Calculated properties

- Sc<sub>2</sub>NiIr<sub>5</sub>B<sub>2</sub> (311) surface [No. 127], spin polarization neglected: r²SCAN surface energy σ 2.28 J m-2
- Ag8Cd3AuGe4Te12Se4 [Cm], (11-2) surface: r²SCAN+rVV10 (remark: perhaps lowered by a distortion) surface energy σ 0.44 J m-2
- dihafnium nitride (Hf<sub>2</sub>N) [No. 136], (211) surface: r²SCAN surface energy σ 2.43 J m-2
- CePt<sub>2</sub>In<sub>6</sub>Pb (001) surface [No. 139]: RPBE surface energy σ 0.60 J m-2
- (102) SmNi2P2 surface [No. 139], spin-unpolarized: r²SCAN surface energy σ 1.21 J m-2
- Lu<sub>2</sub>CdS<sub>4</sub> (100) surface [No. 227]: r²SCAN (remark: may be polar) surface energy σ 0.83 J m-2
- KCu<sub>4</sub>Se<sub>2</sub> (11-23) surface [No. 166]: r²SCAN surface energy σ 0.26 J m-2
- Sc<sub>2</sub>O<sub>2</sub>(SO<sub>3</sub>) [No. 14], (11-1) surface: r²SCAN surface energy σ 0.76 J m-2
- spinel CuCr<sub>2</sub>Se<sub>4</sub> (100) surface: r²SCAN surface energy σ 0.66 J m-2
- Nb<sub>3</sub>Te<sub>2</sub> (001) surface [No. 139]: LDA surface energy σ 0.14 J m-2
- Rh16HfW7O48 [Fmmm], (100) surface: r²SCAN surface energy σ 1.34 J m-2
- NiZnAl<sub>4</sub> (001) surface [No. 140], spin polarization neglected: r²SCAN surface energy σ 1.28 J m-2
- Pd<sub>8</sub>Au<sub>2</sub>Al (100) surface [No. 12]: r²SCAN surface energy σ 1.55 J m-2
- LaRhSi<sub>3</sub> (101) surface [No. 107]: r²SCAN surface energy σ 1.39 J m-2
- AgCu<sub>2</sub>GeTe<sub>4</sub> (102) surface [No. 121]: r²SCAN+rVV10 surface energy σ 0.54 J m-2
- AgGaTeSe [I212121], (102) surface: r²SCAN+rVV10 surface energy σ 0.44 J m-2